Computed values

crystal  space group  case  functional  remark  result
C7H6N2S8  C2  -  rVV10  -  bulk modulus B 16 GPa
Pt<sub>2</sub>CuAl<sub>4</sub>  I4/mmm, no. 139  -  PET-OMat-S (machine-learned potential)  -  ΔE<sub>f</sub> -0.39 eV per atom
HfSiGe<sub>2</sub>O<sub>8</sub>  C2/m, no. 12  -  DFT-PBEsol  -  minimum optical phonon frequency ω<sub>min</sub> at the Γ point (imaginary modes negative) 32.10 1/cm; ⟨ε<sub>∞</sub>⟩ 4.394; n<sub>∞</sub> (orientational average) 2.096
U3O8  P-31m  -  PBEsol+U+SOC  doubtful: it includes the strain energy of another functional's geometry  ΔE relative to Cmmm 274.4 meV atom⁻¹
SrEuAg₂Cu₂Ge₄  C222, no. 21  -  DFT-HSE06  -  density of states N(E) averaged over approximately E<sub>F</sub> ± 0.2 eV 0.279 states/eV per atom; spin polarization around the Fermi energy 5.84 %; largest atomic spin magnetic moment 6.928 μB
Ni<sub>2</sub>CoAl<sub>3</sub>  P3m1, no. 156  -  mBEEF  -  volume 12.6 A^3/atom
PbCd<sub>2</sub>HgSe<sub>4</sub>  C2, no. 5  -  GW (G0W0 from PBEsol)  -  calculated E<sub>gap</sub> 1.46 eV
K<sub>2</sub>VBr<sub>6</sub>  Fm-3m, no. 225  ferromagnetic order  DFT-PBEsol  -  density of states N(E) averaged over approximately E<sub>F</sub> ± 0.4 eV 0.442 states/eV per atom; spin polarization around the Fermi energy 95.80 %; largest atomic spin magnetic moment 1.060 μB